DFT results

With r2SCAN, we obtain for RhIr3 in I4/mmm a K_0 of 356 GPa. Calculations on trigonal CaAlGe₂ in P3̄m1 with r2SCAN yield a modulus of rigidity of 41.0 GPa, a modulus of elasticity of 100 GPa, a Poisson coefficient of 0.22, a calculated density of 4.00 g cm⁻³, an incompressibility K of 58.8 GPa and a universal elastic anisotropy index of 0.40. With r2SCAN, we obtain for tetragonal MgZr₂In in I4/mmm a ρ × λ (worst axis) of 27.5 ×10⁻¹⁶ Ω m². With r2SCAN, we obtain for hexagonal Y₉Mg₄Co in P6₃/mmc a normalized volume derivative of the magnetic moment, (V/M)(dM/dV) of 3.72 and an incompressibility K of 44.8 GPa.